Computed values

According to r²SCAN+rVV10, adsorbed SF$_4$ on unpassivated Si(100) with a p(2×2) buckled-dimer reconstruction (coverage 0.85 per nm², intact) (remark: this method missed its lab check; at best metastable, as a reacted form is lower in r2SCAN+rVV10) has an adsorption energy (negative if bound) of -0.82 eV.